Simulation summary

DFT-r2SCAN run on WBaC2 (space group Pnma, orthorhombic) finished: density = 7.25 g/cm3, energy relative to competing phases = 176 meV atom⁻¹, cohesive energy per atom = 6.28 eV per atom, D(EF) = 0.04 per eV per atom